Calculated properties

Q: What does DFT (r2SCAN) give for B on Si's site next to N on Si's site in diamond cubic Si (Fd-3m) (charge 0, C3v symmetry, local vibrational mode: the highest of 2, 2-fold degenerate)?
A: The isotope shift of the harmonic wavenumber (¹⁰B in place of ¹¹B at the defect's B) is 26.7 cm-1.

Task: estimate the DFT (r2SCAN) result for Mg on Si's site next to N on C's site in 4H-SiC (P63mc) (4H polytype, charge -1, Cs symmetry, local vibrational mode: the 2nd highest of 2, in a phonon gap) (remark: its lab check passed, but had no case like this).
Answer: isotope shift of the harmonic wavenumber (¹⁵N in place of ¹⁴N at the defect's N) -8.0 cm-1

Task: estimate the DFT (r2SCAN) result for B on Si's site next to C on Si's site in α-quartz SiO2 (P3221) (charge 0, C1 symmetry, local vibrational mode: the 3rd highest of 6) (remark: its lab check passed, but had no case like this).
Answer: isotope shift of the harmonic wavenumber (¹⁰B in place of ¹¹B at the defect's B) 34.8 cm-1

Task: estimate the DFT (r2SCAN) result for the complex formed by Sn at the Hf position and C at the O position in monoclinic HfO2 (P2_1/c) (charge +2, at a 3-fold site of O, C1 symmetry, local vibrational mode: the 2nd highest of 3) (remark: its lab check passed, but had no case like this).
Answer: isotope shift of the harmonic wavenumber (¹³C in place of ¹²C at the defect's C) -23.4 cm-1 and isotope shift of the harmonic wavenumber (¹⁸O in place of ¹⁶O at an O 1.39 Å from the defect's C) -9.9 cm-1